Simulation summary

Sr$_{2}$AsCl (space group #166), +3% equibiaxial strain in (0001), other strain components zero; DFT (PBEsol) (remark: without LO-TO splitting); ω$_{max}$(Γ): 152 1/cm
AgHg2AlTe4 (space group I-42m), at 1.5 GPa; DFT (PBEsol); lowest ω$_{opt}$(Γ) (< 0 if imaginary): 19.29 1/cm
Ru$_{2}$TiCN$_{2}$ (space group #164); HSEsol; density of states within about 0.2 eV of the Fermi energy: 0.297 states/eV per atom
TaTlK$_{2}$Se$_{4}$ (space group #121), (001) biaxial strain, ε = -3.6%; DFT (PBEsol); theoretical band gap E$_{g}$: 1.89 eV
AlAg$_{2}$BS$_{4}$ (space group #82), (001) biaxial strain, ε = +1.5%; optB88-vdW; cell volume per atom: 19.4 Å³/atom
Ca4TeSF4 (space group C2/m); DFT (PBEsol); electron effective mass m*: 0.59 mₑ
SnZrRa$_{2}$O$_{6}$ (space group #225), +2% equibiaxial strain in (001), other strain components zero; r2SCAN meta-GGA; lowest ω$_{opt}$(Γ) (< 0 if imaginary): 88.14 1/cm; average high-frequency dielectric constant: 4.415; orientationally averaged refractive index in the long-wavelength limit: 2.101; extraordinary minus ordinary refractive index: -0.001
ZnSn$_{3}$O$_{4}$ (space group #38); r2SCAN+rVV10; enthalpy of formation: -1.37 eV per atom
KH2SI (space group Pmma); DFT (PBEsol) (remark: without LO-TO splitting); ω$_{max}$(Γ): 2378 1/cm
MnFe2Al3 (space group P4/mmm); WC; density of states within about 0.2 eV of the Fermi energy: 0.935 states/eV per atom; near-E$_{F}$ spin polarization: -72.41 %; maximum local spin moment: 2.118 μ_B
Mn$_{3}$Ir$_{3}$CrV (space group #187); r2SCAN meta-GGA (remark: doubtful: a missing or small moment may come from starting with too little spin, or none); lowest ω$_{opt}$(Γ) (< 0 if imaginary): -65.05 1/cm
Rh5Ge3 (space group Cmmm), on the lattice of Rh5Sn3; r2SCAN meta-GGA; density of states within about 0.2 eV of the Fermi energy: 0.480 states/eV per atom
TlCaO$_{6}$Br (space group #149); RS-DDH+SOC; theoretical band gap E$_{g}$: 3.17 eV
Co1 Cu1 Ge4 Mn2 Y2 (space group C222, no. 21); r2SCAN+rVV10; cell volume per atom: 16.9 Å³/atom
Pd$_{3}$Ta (space group #194); r2SCAN meta-GGA; electron-phonon resistivity at 300 K: 24.6 μΩ-cm
Si$_{5}$GeSn$_{4}$ (space group #119), at 2 GPa; HSE06 hybrid DFT; theoretical minimum direct band gap: 0.782 eV
GeSi$_{5}$ (space group #156), (0001) biaxial strain, ε = -1.5%; DFT (PBEsol); energy relative to the unstrained structure: 6.210 meV/atom; average in-plane stress (tensile positive): -3.316 GPa
VTiSi (space group #129), uniaxial [100] strain of -2%; HSEsol; theoretical band gap E$_{g}$: 0.00 eV
yttrium orthoniobate (space group #141); DFT (PBEsol); harmonic mean of the directional hole effective masses: 1.493 mₑ; Hill-averaged shear modulus G$_{H}$: 42.60 GPa; Young's modulus (Voigt–Reuss–Hill average): 115.7 GPa; C11: 236.1 GPa; C12: 70.76 GPa; C13: 85.11 GPa
Zr3HfCN3 (space group I4mm); r2SCAN meta-GGA; enthalpy of formation: -1.76 eV per atom
Pd$_{2}$HfMg (space group #225); LAK; cell volume per atom: 17.7 Å³/atom
Cu$_{2}$VTiGe$_{4}$ (space group #99); DFT (PBEsol); electron-phonon resistivity at 300 K: 33.7 μΩ-cm
AgInP2Se5S (space group P1); r2SCAN+D3(BJ); cell volume per atom: 24.3 Å³/atom
Zn2Si (space group Fm-3m); MS-B86bl; cell volume per atom: 16.8 Å³/atom